We ran HISS on a V_O–N pair near the amorphous Al2O3/1L MoS2 heterointerface (1.5 Å into the a-Al2O3 from interface 1) (remark: one site in one model; includes a wider rearrangement of the stack; its depth differs with its charge; the same calculation in HSE06 missed its lab check) and found that its trap energy above the valence band of 1L MoS2, +1/0 transition is 1.01 eV.